First-principles data

Cu3Au2Ag3Sn4 (space group P2/m) by PBE -> mean bond length between the Cu site and its 12 nearest neighbours 3.045 Å
Cu-Al compound Cu3Al4 (space group C2/m, #12) by PBEsol -> mean bond length between the Cu site and its 12 nearest neighbours 2.675 Å
Co-Cu-Al compound CoCuAl5 (space group Cm, #8) by PBEsol -> mean bond length between the Cu site and its 12 nearest neighbours 2.724 Å